Simulation summary

Within r²SCAN-D4//ωB97X-D3(BJ), the gas-phase dissociative electron attachment e⁻ + AlH3(NEtMe2) → AlH3⁻ + NEtMe2 (remark: not checked against measurements) is found to have a thermochemical threshold energy at 0 K of 0.81 eV.

Within r²SCAN+rVV10, one Ar atom in amorphous hydrogenated silicon nitride (SiN:H) with 20 atomic percent hydrogen (simulation cell Si44N62H26) (lowest-energy interstitial site of one cell, centre 2.05 Å from the nearest pristine host atom, shortest contact with the host Ar···H 2.28 Å) (remark: not checked against measurements; the glass is a bond-switching model) is found to have a solution energy (from the free gas, negative if bound) of 0.42 eV and a zero-point correction to the solution energy of 0.02 eV.

substitutional Ru at the Ni site 0.3 Å below the Ni/Si-terminated NiSi(111) surface (crystal axes b, a, c in order of increasing length) was studied in rev-vdW-DF2 (remark: this method missed its lab check on pure metals), where its substitution energy (Ru taken from solid Ru, Ni returned to ferromagnetic solid Ni) equals 0.05 eV and its segregation energy (from the like site 4.0 Å deep, negative if this site is favored) equals -0.07 eV.

gaseous MoMe3⁺ (triplet, cation of: trimethylmolybdenum) was studied in ωB97X-D3(BJ), where its Hirshfeld charge on the Mo atom equals 0.92 e, its least positive Hirshfeld charge on one methyl ligand equals 0.00 e, its most positive Hirshfeld charge on one methyl ligand equals 0.07 e, its Hirshfeld spin population on the Mo atom equals 1.84, its lowest Hirshfeld spin population on one methyl ligand equals 0.04 and its highest Hirshfeld spin population on one methyl ligand equals 0.06.